First-principles data

According to sX-LDA, the (101) facet of Cu₂ZnI₄ (space group I4̄2m, No. 121) (t_film = 5.3 Å) has an ionization potential (IP) of 6.78 eV.

According to DFT-r2SCAN, the point defect Ru_Ir in Sr₅Ir₃O₁₂ (space group P6̄2m, No. 189) (1 in every 6 substituted) has a spin polarisation near the Fermi level of -8.38 %, a net spin magnetic moment per cell of 0.272 Bohr magnetons and a largest local spin magnetic moment μ_spin of 1.205 Bohr magnetons.

According to DFT-r2SCAN, the (010) facet of In₄AlAsSb₄ (space group Imm2, No. 44) (t_film = 9.0 Å) has an E_vac − E_CBM of 3.90 eV.

According to PBEsol+U+SOC, MnCdAl₄O₈ (space group F4̄3m, No. 216) has a magnetic moment of 0.36 Bohr magnetons per atom.

At the DFT-HSE06 level, the (112̄0) facet of NaGdSe₂ (space group R3̄m, No. 166) (t_film = 6.2 Å) shows a largest local spin magnetic moment μ_spin of 7.037 Bohr magnetons.

According to HISS, the (010) facet of Y₆Rh₅Cu (space group Cmmm, No. 65) (t_film = 21.5 Å) has a calculated band gap of 0.00 eV.

At the DFT-PBEsol level, AuCu₄ (space group Immm, No. 71) (remark: without LO-TO splitting) shows a highest optical phonon frequency at Γ of 233 cm-1.

At the MS0 level, the point defect Pb_Sb in RhSbSe (space group P2₁3, No. 198) (1 in every 16 substituted) (remark: doubtful: it includes the strain energy of another functional's geometry) shows a ΔE_sub of 1.38 eV.

At the DFT-HSE06 level, the (112̄0) facet of AcCuTeO₆ (space group P312, No. 149) (t_film = 7.8 Å) shows a magnetic moment of 0.04 Bohr magnetons per atom.

According to DFT-PBEsol, the (11-20) surface of Sc2BiS (space group R-3m) (5.7 Å film) has a specific surface energy of 1.01 J/m².

According to PBEsol+DMFT, CrFeIr₂ (space group Pmm2, No. 25) has a largest persistent d-electron local moment in the paramagnet of 0.466 Bohr magnetons and a maximum short-time (τ = 0) d-shell moment of 2.027 Bohr magnetons.

According to PET-OMat-S (machine-learned potential), the point defect Cl_S (site 1 of 3) in Zn₆S₃SeTe₂ (space group P1, No. 1) (1 in every 6 substituted) has a ΔE_sub of 0.55 eV.